DFT results

compound & symmetry & case & theory & remark & conduction band minimum below the vacuum level [eV] \\
\hline
CaZnF4 & Cmmm & (010) surface, 7.1 Å film & PBE0@PBE & - & 2.40 \\
(110)-oriented half-Heusler yttrium platinum bismuthide surface & - & 9.5-Å-thick slab & PBE & doubtful: the k-points may have missed a band edge, or a crossing of bands & 3.64 \\
Bi1 Sb1 Se1 Te2 & R3m, No. 160 & isolated sheet, 1 layer thick & RPBE+D3 & doubtful & 4.69 \\
(11-20)-oriented As1 Hg2 I1 surface & R3m, No. 160 & 4.5-Å-thick slab & PBEsol & - & 3.65 \\
(100)-oriented Al2 N3 Y1 surface & P21/m, No. 11 & 11.1-Å-thick slab & PBE & - & 2.76 \\
GeS (germanium monosulfide) & - & isolated sheet & r2SCAN & - & 3.30 \\
CdO (cadmium(II) oxide) & Fm-3m, No. 225 & (001) surface plane, 9.4-Å-thick slab & r2SCAN+D3(BJ) & - & 4.76 \\
(11-20)-oriented Pb2 S1 Se1 surface & R-3m, No. 166 & 4.3-Å-thick slab & HSE03 & - & 3.07 \\
RbAsF6 (rubidium hexafluoroarsenate) & R-3, No. 148 & (11-20) surface plane, 7.8-Å-thick slab & RPBE & - & 4.04 \\
Hf1 S1 Se1 & P3m1, No. 156 & isolated sheet, 3L & r2SCAN & doubtful & 5.02 \\
Hg2ZnSeTe2 & Imm2 & (100) surface, 8.8 Å film & PBEsol & - & 4.32 \\
(100)-oriented Al3 N2 P1 surface & Imm2, No. 44 & 10.0-Å-thick slab & PBE & - & 3.71 \\